{"formula": "amorphous SiO2 with 4.1 Si-CH3 per nm²", "case": "recoil ejection of Si(CH3)2 from the surface, kick along the outward normal to the group Si(CH3)2 as a whole, which has 2 Si-O bonds to the surface and whose Si lies 2.64 Å below the highest atom, 1.45 nm² cell at 0 K, one trajectory after a recoil of 15.83 eV", "xc": "r²SCAN molecular dynamics", "remark": "a learned potential made the glass", "surface-normal KE of Si(CH3)2 at 72.18 fs [eV]": 3.25, "surface-normal KE of Si(CH3)2 at 89.35 fs [eV]": 1.97, "surface-normal KE of Si(CH3)2 at 116.35 fs [eV]": 0.85, "surface-normal KE of Si(CH3)2 at 150.71 fs [eV]": 0.54, "surface-normal KE of Si(CH3)2 at 189.79 fs [eV]": 0.39, "surface-normal KE of Si(CH3)2 at 233.27 fs [eV]": 0.36}